Calculated properties

Crystal	Space group	Case	Method	Remark	VBM depth below vacuum [eV]
CdHgS2	-	(100) film, about 10 Å thick ({110} on the underlying cubic axes)	PBEsol	-	5.69
At6 Cs2 Po1(111) surface	Fm-3m	13.8 Å thick	HISS	-	6.25
Pb3SSeTe	P21/m	(110) surface, 7.7 Å film	r2SCAN+rVV10	-	4.86
As2 Se3	-	$\mathrm{S_{Se}}$ (3-fold site) in a sheet, 1 in every 27 substituted	HSE06	-	5.72
O4 Ta1 Ti1(001) surface	P2/c	5.0 Å thick	r2SCAN+SOC	-	4.24
Mg2BrI3	Pm	sheet, 2 layers	LDA	-	6.53
As2 Ga5 N2 Sb1(11-20) surface	R3m	3.7 Å thick	PBEsol	-	5.35
Ge1 S2(100) surface	Fdd2	11.9 Å thick	r2SCAN	doubtful: the cells may differ in a second way, such as a distortion that only some of them made, so their differences needn't come from the stated change	6.43
Bi1 Ge1 Te3	P-31m	sheet, 4-layer slab	HSE06+D3(BJ)	-	5.26
PbSbO2I	P21/m	(010) surface, 10.6 Å film	AM05	-	5.28
BaSn5Te6	C2/m	(010) surface, 13.6 Å film	HSE06	-	5.06
Ag2 Ba1 Ge1 S4(100) surface	I222	10.0 Å thick	optB86b-vdW	doubtful: a label or description may not fit the structure that was computed	5.36
Cu2 Mg1 S2 Se2 Si1(110) surface	Fmm2	8.3 Å thick	HSE06	-	6.07
Rb1 Sc1 Te2(11-20) surface	P6$_3$/mmc	10.6 Å thick	GAM	-	3.91
Pb1 S2 Sn1	P2$_1$/c	sheet, 1 layer thick	HISS	-	5.10
La2 Lu1 O6 Sc1(11-20) surface	P3m1	3.7 Å thick	PBEsol	-	3.95
Al1 B1 Cu2 Se4(100) surface	I-4	13.4 Å thick	HSE06	-	6.18
Br4 I2 K2 Ti1(001) surface	C2/m	18.7 Å thick	HSE12	-	6.90
Br2 Ti1	-	sheet	LDA	-	4.54
Ge2 Si3(001) surface	C2/c	9.3 Å layer with hydrogen surface passivation	HSE06	-	5.19
KCl2	C2/m	(010) surface, 4.3 Å film	PBEsol	-	6.42
BiF3	Pnma	(100) surface, 9.8 Å film	r2SCAN+D4	-	7.67
Hf3TiS2Se6	C2	sheet, 1 layer	rev-vdW-DF2	-	5.76
Ba2 Ca1 Mo1 O6(010) surface	C2/m	11.7 Å thick	HSE06	-	5.92
CsHgBrI2	P21/m	(010) surface, 16.8 Å film	v2-sregTM	-	6.14
Ge1 Pb4 Te5(110) surface	I4	14.2 Å thick	rev-vdW-DF2	-	4.61
Cu1 Lu1 O2(11-20) surface	R-3m	5.1 Å thick	PBEsol	-	3.64
Ca2AuO2Br	R-3m	(11-20) surface, 9.4 Å film	r2SCAN	-	4.32
Cd1 Mg2 Se3(010) surface	Cc	6.3 Å thick	TASK	-	6.22
S6 Se4 Sn5	-	sheet	r2SCAN+rVV10	-	6.54
Al2Ge2O7	C2/c	(001) surface, 13.7 Å film	SCAN	-	8.23
Bi2 Cs5 Cu1(11-20) surface	R-3m	16.1 Å thick	PBEsol	-	2.20